First-principles data

## orthorhombic RbInBr4 [Pnna, No. 52]
DFT (r2SCAN) results
mean electron effective mass: 0.58 m_e